{"compound": "Ba2Cu2MnO2Se2", "space_group": "I4/mmm", "method": "PBEsol+SOC", "electronic DOS in a window of about ±0.2 eV centered on the Fermi energy [states/eV per atom]": 0.347, "largest single-site spin moment (m_max) [Bohr magnetons]": 4.121, "largest magnitude of the atomic orbital moment μL [Bohr magnetons]": 0.003}
{"compound": "TiY2LaO", "space_group": "No. 123", "method": "SCAN", "electronic DOS in a window of about ±0.2 eV centered on the Fermi energy [states/eV per atom]": 1.194}
{"compound": "Ag2Ir5", "space_group": "I4/mmm", "method": "vdW-DF2", "electronic DOS in a window of about ±0.2 eV centered on the Fermi energy [states/eV per atom]": 0.828}
{"compound": "Bi2HgInAs2", "space_group": "No. 6", "method": "r²SCAN+SOC", "electronic DOS in a window of about ±0.2 eV centered on the Fermi energy [states/eV per atom]": 0.443}
{"compound": "β-TiBr3", "system": "1 GPa", "method": "r²SCAN+D3(BJ)", "remark": "doubtful: the k-mesh, or the interpolation on it, may be too coarse", "electronic DOS in a window of about ±0.2 eV centered on the Fermi energy [states/eV per atom]": 0.737, "spin polarization near the Fermi level [%]": 59.44, "largest single-site spin moment (m_max) [Bohr magnetons]": 0.145}
{"compound": "TaSe2", "space_group": "No. 166", "system": "uniaxial [11-20] strain of -2.25%", "method": "rev-vdW-DF2", "electronic DOS in a window of about ±0.2 eV centered on the Fermi energy [states/eV per atom]": 0.545, "⟨vF⟩ [10⁵ m/s]": 5.017}
{"compound": "GaTi4C2S", "space_group": "No. 187", "method": "AM05", "electronic DOS in a window of about ±0.2 eV centered on the Fermi energy [states/eV per atom]": 0.286}
{"compound": "Ru3NbTa", "space_group": "No. 63", "method": "DFT (r2SCAN)", "electronic DOS in a window of about ±0.2 eV centered on the Fermi energy [states/eV per atom]": 0.607}
{"compound": "TaGe2", "space_group": "No. 70", "method": "LDA (VWN)", "electronic DOS in a window of about ±0.2 eV centered on the Fermi energy [states/eV per atom]": 0.340}
{"compound": "Ru2WTa2", "space_group": "No. 107", "system": "using the Ta2WMo2 cell parameters", "method": "DFT (PBEsol)", "electronic DOS in a window of about ±0.2 eV centered on the Fermi energy [states/eV per atom]": 1.517, "direction-averaged ωp [eV]": 4.173, "Drude plasma frequency for light polarized in the basal plane [eV]": 4.329, "intraband plasma frequency ωp (E ∥ c) [eV]": 3.843, "orientation-averaged ρλ product [10⁻¹⁶ Ω m²]": 8.219, "in-plane ρ0 × λ (⊥ c) [10⁻¹⁶ Ω m²]": 7.662}
{"compound": "Ba2InO4", "space_group": "I4/mmm", "method": "DFT (r2SCAN)", "remark": "doubtful: two programs disagree under PBEsol", "electronic DOS in a window of about ±0.2 eV centered on the Fermi energy [states/eV per atom]": 1.020}
{"compound": "Sn2Ru2LaCa", "space_group": "No. 99", "method": "rev-vdW-DF2", "electronic DOS in a window of about ±0.2 eV centered on the Fermi energy [states/eV per atom]": 0.658}
{"compound": "Sn2GePb5", "space_group": "No. 35", "system": "biaxial ε∥ = +2%, (001) plane", "method": "hybrid DFT (HSE06)", "electronic DOS in a window of about ±0.2 eV centered on the Fermi energy [states/eV per atom]": 0.152, "strain energy Es [meV/atom]": 4.365, "average in-plane stress (tensile positive) [GPa]": 0.901}
{"compound": "CrB-type NiB", "system": "uniaxial [010] strain of -3%", "method": "hybrid DFT (HSE06)", "electronic DOS in a window of about ±0.2 eV centered on the Fermi energy [states/eV per atom]": 0.186, "⟨vF⟩ [10⁵ m/s]": 6.528, "strain energy Es [meV/atom]": 8.687, "uniaxial tensile stress (negative in compression) [GPa]": -12.53}
{"compound": "Al5CuLa", "space_group": "No. 123", "method": "LDA (VWN)+SOC", "electronic DOS in a window of about ±0.2 eV centered on the Fermi energy [states/eV per atom]": 0.393}
{"compound": "InP", "space_group": "No. 87", "system": "1 GPa", "method": "hybrid DFT (HSE06)", "electronic DOS in a window of about ±0.2 eV centered on the Fermi energy [states/eV per atom]": 0.391}